DFT results

LAK predicts that ordered Ga$_{0.6}$Al$_{0.4}$P$_{0.8}$Sb$_{0.2}$ (space group R3m, no. 160) ((11$\bar{2}$0) in-plane biaxial strain of -2.25%) has a median ħω of optical transitions of 5.000 eV, an E$_{strain}$ of 12.66 meV per atom and an average in-plane stress (σ$_{xx}$ + σ$_{yy}$)/2 (tensile > 0) of -4.180 GPa.
r2SCAN+D3(BJ) gives Se (space group Cmcm) a median ħω of optical transitions of 2.746 eV.
DFT (r2SCAN) gives delafossite AgAlO2 (space group R-3m) (+0.75% uniaxial strain along [11-20]) a median ħω of optical transitions of 5.381 eV, an E$_{strain}$ of 0.500 meV per atom and an axial stress under uniaxial loading (tensile positive) of 2.131 GPa.
DFT (r2SCAN) predicts that Cs2AgSbF6 (space group Fm-3m) (on the lattice of Cs2KSbF6) has a median ħω of optical transitions of 9.227 eV.
evGW@r2SCAN predicts that H4Pb2CuO4I2 (space group P4mm) has a median ħω of optical transitions of 10.54 eV.
DFT (r2SCAN) predicts that CaZrPb2O6 (space group F-43m) (on the lattice of CaTiPb2O6) has a median ħω of optical transitions of 7.212 eV.
HSE06+BSE gives lonsdaleite Si a median ħω of optical transitions of 4.050 eV.
DFT-PBEsol predicts that K$_{2}$Zr$_{2}$O$_{5}$ (space group C2/m, no. 12) has a median ħω of optical transitions of 8.334 eV.
DFT (r2SCAN) predicts that cubic double perovskite Sr$_{2}$AlTaO$_{6}$ has a median ħω of optical transitions of 9.747 eV.
DFT (r2SCAN) gives AgBi$_{2}$S$_{3}$F (space group P2$_{1}$/m, no. 11) a median ħω of optical transitions of 3.816 eV.
r2SCAN+D3(BJ) gives SO$_{3}$ (space group P2$_{1}$/c, no. 14) ((001) in-plane biaxial strain of +3%) a median ħω of optical transitions of 11.55 eV, an E$_{strain}$ of 2.237 meV per atom and an average in-plane stress (σ$_{xx}$ + σ$_{yy}$)/2 (tensile > 0) of 1.347 GPa.
DFT-PBEsol gives Ni2In-type SrF$_{2}$ (external pressure of 6 GPa) a median ħω of optical transitions of 13.55 eV.
TASK gives Pb3CdSe4 (space group Amm2) a median ħω of optical transitions of 3.979 eV.
SCAN gives AgBGeSe$_{4}$ (space group I$\bar{4}$, no. 82) a median ħω of optical transitions of 4.608 eV.
DFT (LDA) predicts that HgTe (space group P3$_{2}$21, no. 154) has a median ħω of optical transitions of 2.216 eV.
HLE17 gives PF3 (space group Ama2) a median ħω of optical transitions of 13.27 eV.
r2SCAN+D3(BJ) gives Rb$_{2}$TlCl$_{5}$ (space group I4mm, no. 107) (same cell size and shape as Cs$_{2}$TlCl$_{5}$) a median ħω of optical transitions of 9.190 eV.
DFT-PBEsol gives double perovskite Ca$_{3}$WO$_{6}$ (under uniaxial strain of -1.2% in the [100] direction) a median ħω of optical transitions of 7.622 eV, an E$_{strain}$ of 1.034 meV per atom and an axial stress under uniaxial loading (tensile positive) of -1.966 GPa.
DFT (LDA) gives Cs$_{3}$H$_{2}$F (space group Cmcm, no. 63) a median ħω of optical transitions of 7.468 eV.
EV93 gives Ba2BiTaO6 (space group R-3) a median ħω of optical transitions of 6.789 eV.
DFT (LDA) gives BaSrAgBi (space group F-43m) a median ħω of optical transitions of 0.744 eV.
HSE06+BSE gives RbNiO6I (space group P312) a median ħω of optical transitions of 4.973 eV.
WC gives Zn$_{3}$Se$_{2}$Te (space group I$\bar{4}$m2, no. 119) (under uniaxial strain of +3% in the [100] direction) a median ħω of optical transitions of 4.636 eV.
mBJ predicts that Ca2AlTaO6 (space group Fm-3m) (on the lattice of Sr2AlTaO6) has a median ħω of optical transitions of 9.676 eV.
hybrid DFT (HSE06) gives MgGa$_{2}$SnN$_{4}$ (space group Fmm2, no. 42) a median ħω of optical transitions of 8.364 eV.
DFT-PBEsol predicts that Ge2ZrSnO6 (space group P4/mmm) has a median ħω of optical transitions of 4.468 eV.
DFT (LDA) predicts that Xe (space group Fmmm) has a median ħω of optical transitions of 9.557 eV and a ΔE vs. BCC of 15.32 meV per atom.
HSE06+BSE gives SiNH$_{6}$F (space group R3m, no. 160) a median ħω of optical transitions of 8.653 eV.
DFT (r2SCAN) predicts that CaBF5 (space group Pmn21) has a median ħω of optical transitions of 18.02 eV.
DFT-PBEsol predicts that Ba$_{2}$SrIn$_{3}$Sn$_{3}$H$_{3}$ (space group R3, no. 146) has a median ħω of optical transitions of 2.218 eV.
HSE06+BSE predicts that ordered Mg$_{0.5}$Cd$_{0.5}$Se$_{0.25}$Te$_{0.75}$ (space group Amm2, no. 38) has a median ħω of optical transitions of 4.434 eV.
DFT-PBEsol gives SbN$_{3}$ (space group R3, no. 146) a median ħω of optical transitions of 3.149 eV.